- α-cristobalite SiO2(101) with 4.9 single silanols per nm², O atom (in CH2O; bonded to C, and to Si of the surface) of reacted HCHO (turned into CH3O2 (with OH from the slab, on Si)), coverage 0.61 per nm²: PBEsol ΔSCF on r2SCAN+rVV10 geometries (remark: not checked against measurements; other products may be lower) EB(O 1s) − EB(O 1s, O bonded to C in HCHO gas) -1.48 eV